DFT results

r2SCAN on a learned potential's paths predicts that migration of the niobium vacancy in Nb (path: the easiest) has an activation barrier for hopping of 0.47 eV. DFT (r2SCAN) gives Zn12Y(100) surface [No. 139] (terminated by half a layer of Zn, with YZn4 beneath) an electron work function of 4.29 eV. DFT (r2SCAN) gives Ni3Co4(011) surface [No. 71] (terminated by half a layer of Ni, with Ni and Co beneath) a direction-averaged surface stress (tensile positive) of 0.8 N/m. r2SCAN+rVV10 gives Bi2GeS4 [No. 62] an energy above the hull (EAH) of 60 meV per atom, an atomisation energy per atom of 3.42 eV atom⁻¹, a ρ of 5.98 g/cm^3 and a formation energy per atom including spin-orbit coupling of -0.259 eV atom⁻¹. HSE06 on a learned potential's paths gives Zn migration by the interstitial mechanism in ZnRuO4 [P2/c] (charge: 2, path: the easiest) an activation barrier for hopping of 0.44 eV. DFT (r2SCAN) gives a random solid solution of Y0.625Gd0.375AlO3 [No. 62] a ΔH_f of -3.61 eV atom⁻¹. DFT (r2SCAN) predicts that the F(O)-Sr(Hf) associate in ZrHfO4 [No. 7] (ordered alloy) has a metastable acceptor ionization energy (0/1-) of 0.20 eV and a metastable double acceptor level (1-/2-) above E_v of 4.71 eV. hybrid DFT (HSE06) gives the v(Sr) defect in perovskite HfSrS3 [No. 62] a transition level (2+/2-) above E_v of 0.92 eV and a transition level (2+/2-) below E_c of 1.40 eV. DFT (r2SCAN) predicts that Ga3Ca3Ge3O14(10-11) surface [No. 150] (Ca-terminated, with O beneath) has an electron work function of 4.43 eV. DFT (r2SCAN) predicts that α-Zr2O9P2(10-1) surface [No. 12] (ZrO3-terminated, with O beneath, from the bulk band edges) has a conduction band minimum below the vacuum level of 2.50 eV. hybrid DFT (HSE06) gives the (101) surface of HoPO4 [I41/amd] (ending in Ho over 2 O, from the bulk band edges) (remark: 4f levels left out) a conduction band minimum below the vacuum level of -1.69 eV. r2SCAN with HSE06 band edges gives the Ag(i) defect in quartz (SiO2) [No. 154] (remark: further charges may be stable) a luminescence band width at 300 K for capture of a hole by the defect with charge -1 of 0.73 eV.